## ScZr8 (P6/mmm, hexagonal)
MACE-MPA-0 (machine-learned potential) results
stiffness matrix element C44: 34.71 GPa
polycrystalline Poisson's ratio ν (Hill average): 0.300
longitudinal acoustic velocity (polycrystalline average): 4.861 km/s
S-wave velocity of the polycrystalline material: 2.596 km/s
elastic-constant Debye temperature TD: 302.9 K

## Sr2NiSeO6 (I4/m, tetragonal)
SevenNet-0+D3(BJ) (machine-learned potential) results
remark: not the ground state
stiffness matrix element C44: 36.14 GPa
polycrystalline Poisson's ratio ν (Hill average): 0.330
longitudinal acoustic velocity (polycrystalline average): 6.047 km/s
S-wave velocity of the polycrystalline material: 3.049 km/s
elastic-constant Debye temperature TD: 447.7 K